First-principles data

DFT (r2SCAN) run on tetragonal La2AuAgSb4 in P-4m2 finished: formation energy = -0.87 eV per atom
DFT (r2SCAN) run on hexagonal Sb3Te4 in P6_3/m finished: formation energy = 0.06 eV per atom
DFT-PBE run on Mg2CdPb in Pmm2 finished: formation energy = -0.05 eV per atom
vdW-DF-cx run on rhombohedral MgBeSe2 in R-3m (remark: doubtful: the cell isn't fully relaxed) finished: formation energy = -0.83 eV per atom
DFT (LDA) run on Zr3STe5 in P3m1 (remark: doubtful: it includes the strain energy of another functional's geometry) finished: formation energy = -1.07 eV per atom
MACE-MPA-0 (machine-learned potential) run on Mg2SnCdSe4 in P4/mmm finished: formation energy = -0.80 eV per atom
PET-OMat-S (machine-learned potential) run on tetragonal InBN2 in P-4m2 finished: formation energy = 0.01 eV per atom
DFT (r2SCAN) run on tetragonal RbWAs2F in P4/mmm finished: formation energy = -0.58 eV per atom
DFT-PBE run on orthorhombic IrPdSi2 in Pmc2_1 finished: formation energy = -0.61 eV per atom
SCAN run on rhombohedral TiMoCSi in R3m (remark: doubtful: it includes the strain energy of another functional's geometry) finished: formation energy = -0.41 eV per atom
r²SCAN+rVV10 run on trigonal Pb2Bi2Se5 in P-3m1 (remark: doubtful: it includes the strain energy of another functional's geometry) finished: formation energy = -0.55 eV per atom
DFT-PBE run on MoPt2-type WPt2 finished: formation energy = -0.34 eV per atom